Simulation summary

r2SCAN run on (11-20) BaIr surface (space group R-3m), 8.7-Å-thick slab finished: density of states within about 0.2 eV of the Fermi level = 0.682 states/eV per atom, spin polarisation near the Fermi level = 37.10 %, largest spin moment on one atom = 0.400 μB
r2SCAN+SOC run on PtCu₃ (space group I4/mmm), Au_Cu center (site 2 of 2), 1-in-24 replacement (remark: doubtful: it includes the strain energy of another functional's geometry) finished: substitution energy = 0.37 eV
LDA run on Pd₉CuIn₂ (space group P4/mmm), neutral Cu_Pd center (site 2 of 4), 24-atom simulation cell finished: density of states within about 0.4 eV of the Fermi level = 0.804 states/eV per atom
PBEsol run on Ta₂Mo₃S₁₀, neutral V_S center (site 1 of 5) in a sheet, 30-atom cell, chemical potentials of the pure elements (remark: doubtful: it relaxed to a cell whose proportions differ from the given one's by over 8%) finished: defect formation energy = 3.00 eV
HSE06 run on Mg₂Rh₅B₂Ge (space group P4/mbm), Zn_Mg center, 12.5% Zn substitution finished: density of states within about 0.4 eV of the Fermi level = 0.146 states/eV per atom
PBEsol run on La₂AgCu (space group Pmn2₁) finished: density of states within about 0.2 eV of the Fermi level = 0.838 states/eV per atom, shear modulus (Hill average) = 14.12 GPa, Young's modulus (Hill average) = 39.06 GPa, Poisson's ratio (Hill average) = 0.383, longitudinal speed of sound in a polycrystal = 3.195 km/s, transverse speed of sound in a polycrystal = 1.390 km/s
vdW-DF3-opt1 run on TaNbMoP₃ (space group Cm) finished: density of states within about 0.4 eV of the Fermi level = 0.391 states/eV per atom
HSE06 run on (010) Hf₂CoAu surface (space group P2₁/m), 8.3-Å-thick slab finished: density of states within about 0.2 eV of the Fermi level = 0.545 states/eV per atom
r2SCAN+D3(BJ)-ATM run on (010) RbSr₂TaO₅ surface (space group Immm), 12.5-Å-thick slab finished: computed band gap = 2.48 eV
HSE06 run on NiSbO₂ (space group C222₁) (remark: doubtful: it includes the strain energy of another functional's geometry) finished: energy of formation = -0.97 eV per atom
HISS run on (001) YZn₂Ge₂ surface (space group Cmcm), 7.9-Å-thick slab finished: density of states within about 0.2 eV of the Fermi level = 0.389 states/eV per atom
HSE06 run on Ca₄Bi₆O₁₃ (space group Pm), Ba_Ca center, 1-in-8 replacement finished: substitution energy = 0.84 eV
HSE12s run on CdGeN2 (space group I-42d), Ag substituting for Cd, 10% Ag (remark: doubtful) finished: computed widest gap near the Fermi level = 1.191 eV
HSEsol run on IrCo₆Pt (space group P-6m2), neutral Pt_Co center (site 1 of 2), 24-atom simulation cell (remark: doubtful: the cells may be in different spin or electronic states, so their differences needn't come from the stated change) finished: net spin moment of the cell = 39.5 μB
SevenNet-0+D3(BJ) (machine-learned potential) run on K₂LiAlH₆ (space group Fm-3m) finished: volume = 11.4 Å³ per atom
HSE06 run on La2Ni2Ga (space group Cmmm), (100) surface, 3.9 Å film finished: density of states within about 0.2 eV of the Fermi level = 0.599 states/eV per atom